Calculated properties

Within r²SCAN shifted to the HSE06 gap, TlOsF₆ in #166 is found to have a refractive index at 589 nm (E ⊥ c) of 1.71 and a refractive index along the c axis at 589 nm of 1.72.

Within r2SCAN, TaVRh₂ in #123 is found to have a largest on-site spin moment (sphere-integrated) of 1.57 μB.